Calculated properties

crystal  space group  system  theory  remark  top zone-centre optical mode [cm⁻¹]
RbBrF2  R-3m  -0.75% biaxial strain in the (0001) plane  HISS  without LO-TO splitting  494